First-principles data

Nb5Te4 (space group I4/m, #87), Bi incorporated on the Nb sublattice (BiNb) (12-fold site), 1-in-15 replacement | DFT-PBEsol | density of states within about 0.4 eV of the Fermi level 0.688 states/eV per atom
Mo3S5Te, Se incorporated on the S sublattice (SeS) (site 3 of 5) in a sheet, 1-in-15 replacement | r2SCAN+D3(BJ) (remark: doubtful) | electron affinity 3.83 eV
Ta2Fe3Ga (space group P63/mmc, #194) | r2SCAN+rVV10 | net magnetic moment 0.87 μB per atom
Pt7PdGe2Si6 (space group Pm, #6) | AM05 | density of states within about 0.4 eV of the Fermi level 0.264 states/eV per atom
Sc3Mn2PdGe3 (space group Amm2, #38), (010)-oriented surface, 11.3 Å thick layer | DFT-PBEsol (remark: not the ground state) | mean distance to the nearest neighbour 2.576 Å | distance between the film's outermost nuclei 10.17 Å | shortest distance between two atoms 2.453 Å
Ca2CoCuN2 (space group Pmmm, #47), Ni incorporated on the Co sublattice (NiCo), 1-in-4 replacement | optPBE-vdW (remark: doubtful: it includes the strain energy of another functional's geometry) | substitution energy -0.21 eV
Tl4ZrTe4 (space group C2/m, #12), (110)-oriented surface, 4.0 Å thick layer | DFT-PBEsol | surface energy 0.41 J/m²
Sr3ScRhO6 (space group R-3c), Ag substituting for Sr, 1 in 12 | hybrid DFT (HSE06) | calculated widest gap near the Fermi level 3.458 eV | calculated gap between filled and empty levels 0.081 eV | net spin moment of the cell 1 μB | largest spin moment on one atom 0.274 μB
Hf2AlC MAX phase, (10-10)-oriented surface, 5.6 Å thick layer | DFT-PBEsol | work function 4.29 eV
K2CdGeSe3S (space group Cm, #8) | hybrid DFT (HSE06) | calculated band gap 3.03 eV
Y2CuZn4Ga3 (space group P-4m2, #115) | BEEF-vdW | density of states within about 0.4 eV of the Fermi level 0.360 states/eV per atom
NbRu2NiAl2 (space group Amm2, #38), (010)-oriented surface, 8.4 Å thick layer | vdW-DF3-opt1 | work function 4.81 eV